With r2SCAN, we obtain for P21/c-phase ZrO2 with 6.25% of the cation sites taken by Gd and 3.12% of the anion sites taken by F (fully relaxed, single Zr30Gd2O62F2 SQS) a mean static dielectric constant at fixed strain of 19.9, an ε_min^S (static, smallest principal value) of 16.5, an intermediate principal low-frequency dielectric constant at constant strain, ionic plus electronic of 21.0 and a largest principal static relative permittivity ε^S of 22.2.

With PBEsol, we obtain for rutile TiO2 ((100) film at +0.5% biaxial strain, space group C2, the ideal rutile cell's axes, single domain at 0 K and fixed strain) (remark: the same calculation in r2SCAN+rVV10 missed its lab check; its symmetry isn't settled; undoped rutile TiO2 comes out much too soft) a Tr(ε_static)/3 of 590, an out-of-plane static κ of 252, a static relative permittivity along the a axis of 252, a static permittivity in the b direction of 300 and a total (ionic + electronic) dielectric constant in the c direction of 1210.

Calculations on perovskite SrTiO3 with 4 Ca for Sr in 8 formula units (one quasi-random cell, (001) film at +3% biaxial strain, space group Pm, pseudocubic axes a ≤ b, single domain at 0 K and fixed strain) with PBEsol (remark: the same calculation in r2SCAN+rVV10 missed its lab check; the perovskite cell's tilts and polarity may come from its cation order; for one orientation of the dopants; the cell is polar, so this may be a frozen ferroelectric's response; omits the quantum motion that keeps real SrTiO3 non-polar) yield a Tr(ε_static)/3 of 41.3, an out-of-plane static κ of 47.1, a static relative permittivity along the a axis of 29.3, a static permittivity in the b direction of 47.5 and a total (ionic + electronic) dielectric constant in the c direction of 47.1.

Calculations on perovskite BaTiO3 with 1 Al for Ti and 1 F for O in 8 formula units (lowest arrangement found, stress-free, space group Cm, pseudocubic axes a ≤ b ≤ c, single domain at 0 K and fixed strain) with r²SCAN+rVV10 with PBEsol's Born charges and ε∞ (remark: this method missed its lab check; functionals disagree over twofold along one direction; the cell is polar, so this may be a frozen ferroelectric's response) yield a Tr(ε_static)/3 of 106, a static relative permittivity along the a axis of 145, a static permittivity in the b direction of 145 and a total (ionic + electronic) dielectric constant in the c direction of 27.3.

Calculations on Y-Mo co-doped m-ZrO2 (P21/c), 12.5 cat% Y and 6.25 cat% Mo (fully relaxed, single Zr26Y4Mo2O64 SQS) with PBEsol yield a mean static dielectric constant at fixed strain of 22.2, an ε_min^S (static, smallest principal value) of 17.6, an intermediate principal low-frequency dielectric constant at constant strain, ionic plus electronic of 23.3 and a largest principal static relative permittivity ε^S of 25.6.

With PBEsol, we obtain for (Al, Ta)-codoped t-Hf0.5Zr0.5O2 (P42/nmc) with dopants on 6.25% and 6.25% of cation sites, respectively (fully relaxed, single Hf14Zr14Al2Ta2O64 SQS) (remark: the same calculation in r2SCAN+rVV10 missed its lab check; the tetragonal cell is distorted, and is tetragonal only on average; functionals disagree widely) a mean static dielectric constant at fixed strain of 27.1, an ε_min^S (static, smallest principal value) of 17.8, an intermediate principal low-frequency dielectric constant at constant strain, ionic plus electronic of 30.1 and a largest principal static relative permittivity ε^S of 33.4.

With LDA, we obtain for polar o-Hf0.5Zr0.5O2 with 3.12% of the cations replaced by Sr and 1.56% of the O sites left vacant as compensation ((111) thin film under 0% biaxial strain, one quasirandom Zr16Hf15SrO63 supercell) (remark: not checked against measurements) a mean static dielectric constant at fixed strain of 23.0, a film k value (static, out-of-plane, fixed strain) of 23.3, a tr(ε_∞)/3 of 5.27, an ε_11^S (static, a = long axis) of 20.3, a static dielectric tensor component ε_22 at constant strain of 24.6 and a clamped static relative permittivity along the polar axis c of 24.2.

Calculations on the polar o-phase of Hf0.5Zr0.5O2 (Pca2₁) ((101) thin film under 0% biaxial strain, one quasirandom Hf16Zr16O64 supercell) with r2SCAN (remark: not checked against measurements) yield a mean static dielectric constant at fixed strain of 23.6, a film k value (static, out-of-plane, fixed strain) of 22.6, a tr(ε_∞)/3 of 4.88, an ε_11^S (static, a = long axis) of 20.5, a static dielectric tensor component ε_22 at constant strain of 25.8 and a clamped static relative permittivity along the polar axis c of 24.5.

Calculations on polar orthorhombic (Pca21) ZrO2 with Y on 6.25% of the cation sites and Ta on 6.25% of the cation sites ((001) film at -2% biaxial strain, one quasi-random Zr28Y2Ta2O64 cell) with r2SCAN (remark: not checked against measurements) yield a mean static dielectric constant at fixed strain of 24.3, a film k value (static, out-of-plane, fixed strain) of 26.8, a tr(ε_∞)/3 of 5.03, an ε_11^S (static, a = long axis) of 20.9, a static dielectric tensor component ε_22 at constant strain of 25.4 and a clamped static relative permittivity along the polar axis c of 26.8.

Calculations on HfO2 in the polar orthorhombic Pca2_1 structure with Al replacing 12.5% and Si replacing 6.25% of the cations, charge-balanced by vacancies on 3.12% of the O sites (fully relaxed, single Hf26Al4Si2O62 SQS) with r²SCAN+rVV10 yield a mean static dielectric constant at fixed strain of 23.1, an ε_11^S (static, a = long axis) of 17.9, a static dielectric tensor component ε_22 at constant strain of 24.1 and a clamped static relative permittivity along the polar axis c of 27.3.

Calculations on the perovskite modification of KTaO3 ((001) film at 0% biaxial strain, space group Pm-3m, pseudocubic axes a ≤ b, single domain at 0 K and fixed strain) with LDA (remark: the same calculation in r2SCAN+rVV10 missed its lab check; the soft mode is very sensitive to the pseudopotentials) yield a Tr(ε_static)/3 of 161, an out-of-plane static κ of 157, a static relative permittivity along the a axis of 163, a static permittivity in the b direction of 163 and a total (ionic + electronic) dielectric constant in the c direction of 157.

With r2SCAN, we obtain for P42/nmc-phase Hf0.5Zr0.5O2 whose cation sites are 6.25% Ho and whose O sites are 1.56% vacant, the vacancies compensating the dopant (fully relaxed, single Hf15Zr15Ho2O63 SQS) (remark: the same calculation in r2SCAN+rVV10 missed its lab check) a mean static dielectric constant at fixed strain of 59.8, an ε_min^S (static, smallest principal value) of 20.5, an intermediate principal low-frequency dielectric constant at constant strain, ionic plus electronic of 67.5 and a largest principal static relative permittivity ε^S of 91.5.

With LDA, we obtain for Al-substituted rutile TiO2 (8-f.u. supercell, 2 Al_Ti, 1 oxygen vacancy) (lowest-energy configuration found, (100) film under -1% biaxial strain, space group P1, ideal rutile axes, single domain, 0 K, constant strain) (remark: the same calculation in r2SCAN+rVV10 missed its lab check; undoped rutile TiO2 comes out much too soft) a Tr(ε_static)/3 of 41.2, an out-of-plane static κ of 32.8, a static relative permittivity along the a axis of 32.9, a static permittivity in the b direction of 31.1 and a total (ionic + electronic) dielectric constant in the c direction of 59.7.

With LDA, we obtain for aluminum and silicon co-doped monoclinic ZrO2 (P21/c) on 12.5% and 6.25% of cation sites respectively, with 3.12% of O sites vacant for charge compensation (fully relaxed, single Zr26Al4Si2O62 SQS) (remark: linear only in small fields) a mean static dielectric constant at fixed strain of 19.7, an ε_min^S (static, smallest principal value) of 17.1, an intermediate principal low-frequency dielectric constant at constant strain, ionic plus electronic of 20.1 and a largest principal static relative permittivity ε^S of 21.7.

With HSE06, we obtain for polar o-Hf0.5Zr0.5O2 with 3.12% of the cations replaced by Be and 1.56% of the O sites left vacant as compensation (fully relaxed, single Zr16Hf15BeO63 SQS) a mean static dielectric constant at fixed strain of 22.4, an ε_11^S (static, a = long axis) of 19.2, a static dielectric tensor component ε_22 at constant strain of 23.9 and a clamped static relative permittivity along the polar axis c of 24.0.

Calculations on scandium-doped ZrO2, monoclinic P21/c polymorph, 6.25% cation-site substitution, 1.56% of O sites vacant as compensation (+1% biaxial strain relative to the polar phase's (111) plane, lowest-energy orientation for this phase, one Zr30Sc2O63 SQS cell) with r²SCAN+rVV10 (remark: not checked against measurements) yield a mean static dielectric constant at fixed strain of 21.0, a clamped out-of-plane static dielectric constant, long axis tilted ~55° and 2-fold axis ~55° from the film normal, the normal lying within the obtuse angle of 22.2, a tr(ε_∞)/3 of 5.01, an ε_min^S (static, smallest principal value) of 19.2, an intermediate principal low-frequency dielectric constant at constant strain, ionic plus electronic of 21.4 and a largest principal static relative permittivity ε^S of 22.5.